## Pt4PdMn in C2/m, monoclinic
HSE06 results
remark: not the ground state; doubtful
volume: 15.2 Å³/atom

## Ga4PSb3 in P-43m
PET-OMat-S (machine-learned potential) results
volume: 27.6 Å³/atom